DFT results

At the HSE06 level, a (100) slab of Au5Cu4Ga2 (C2/m, monoclinic) (8.6-Å-thick slab) shows a calculated band-gap energy of 0.00 eV.